First-principles data

compound  functional  result
NaI (100) deposited on PrBr3 (11-20)  r2SCAN+rVV10  work of separation 0.127 J/m²; shortest distance across 3.25 Å; interface dipole 0.151 eV
MgCl2 (0001) deposited on RbPrSe2 (10-14)  r2SCAN+rVV10  work of separation 0.198 J/m²; shortest distance across 3.55 Å; interface dipole -0.215 eV
P4/nmm HfSiS(001) on P4/mmm NbRu(101)  r2SCAN+rVV10  work of separation 1.98 J/m²; shortest distance across 2.40 Å; contact potential 0.214 eV
cubic La2O3 (110) deposited on SiGe (110)  r2SCAN+rVV10  work of separation 1.89 J/m²; shortest distance across 1.70 Å; interface dipole -3.70 eV